Simulation summary

formula & case & method & remark & result \\
\hline
gaseous SiF4 & name: silicon tetrafluoride & CCSD(T)//ωB97X-D3(BJ) & not checked against measurements; the ion is at best metastable & VDE of the anion 2.20 eV \\
SiH$_{3}$F on the Si-terminated (111) surface of C54-phase TiSi$_{2}$ & - & r2SCAN+rVV10//rev-vdW-DF2 & the same calculation in rev-vdW-DF2 missed its lab check on binding energies; some starts fell apart, so it may be short-lived & free energy of adsorption with harmonic vibrational contributions at 200 °C and 10 Pa 0.62 eV; free energy of adsorption with harmonic vibrational contributions at 300 °C and 10 Pa 0.85 eV; free energy of adsorption with harmonic vibrational contributions at 400 °C and 10 Pa 1.08 eV \\
low-density amorphous InGaZnO$_{4}$ (4.75 g/cm³) with an O vacancy & 168-atom sample no. 3 & HSE06 + transition-state theory with r2SCAN prefactors & a learned potential made the glass; not checked against measurements & E$_{a}$(D) of the defect (q = +2, 100–400 °C) 1.61 eV; log10 of the frequency factor D$_{0}$ for diffusion in cm²/s, charge +2, 100–400 °C 0.2 \\
gas-phase reaction GaMe2(dmae) → GaMe2 + dmae & dmae: 2-dimethylaminoethoxo & PBE0-D3(BJ) & - & d(Ga-O) to the leaving ligand in the reactant 1.856 Å; d(Ga-N) to the leaving ligand in the reactant 2.161 Å; total Wiberg-Mayer bond index to the leaving ligand 1.05; atoms-in-molecules (AIM) charge on the leaving ligand in the reactant -0.61 e; electronic dissociation energy to unrelaxed fragments 482 kJ mol⁻¹ \\